Computed values

## Ba$_{2}$ZrSnS$_{6}$ in Pmn2$_{1}$
SevenNet-l3i5 (machine-learned potential) results
energy of formation: -1.4 eV per atom

## Mg5Y in P4/mmm
PBEsol results
energy of formation: 0.0 eV per atom

## LiAlS$_{2}$ in I$\bar{4}$2d
r²SCAN results
energy of formation: -1.5 eV per atom

## Hg$_{2}$ZnTe$_{3}$ in Immm
SevenNet-0 (machine-learned potential) results
energy of formation: -0.1 eV per atom

## TiSiO$_{4}$ in Pmmm
MACE-MPA-0+D3(BJ) (machine-learned potential) results
energy of formation: -3.0 eV per atom

## MnAu2 in C2/m
optPBE-vdW results
energy of formation: 0.0 eV per atom

## HfTaSi$_{2}$C$_{4}$ in P3m1
PBEsol results
energy of formation: 0.0 eV per atom

## ZrNbAg$_{12}$Sb$_{2}$ in I4/mmm
vdW-DF-cx results
remark: doubtful: it includes the strain energy of another functional's geometry
energy of formation: 0.2 eV per atom